Crystal  System  Method  Remark  per-cell infrared absorption intensity for light polarized normal to the surface [km/mol]
SiO$_2$(101) (α-cristobalite, 4.9 single silanols/nm²)  band of the rock of CH2 bonded to two C (mixed with the bend of CH bonded to two C and Ir; the higher in wavenumber of 2 such; one mode per cell) at the reacting site after the step O-H* + Ir(MeCp)(chd) → O-Ir(chd)* + MeCpH (chd = 1,3-cyclohexadiene), simulation cell of 1.6 nm²  r2SCAN+rVV10  not checked against measurements; the product may have lower forms  2.2